Calculated properties

- a-ZrO$_2$/a-Al$_2$O$_3$ stack, Zr atom (bonded to 6 O at 2.04 to 2.31 Å; 2.5 Å from the defect's centre; 4.1 Å into the amorphous ZrO2 from the interface) at an O vacancy (charge +2; 5.6 Å into the amorphous ZrO2 from the interface) in a stack: hybrid DFT (HSE06) (remark: one small model of the interface; includes a wider rearrangement of the stack) intrinsic-atomic-orbital (IAO) charge of Zr (ground state) 1.63 e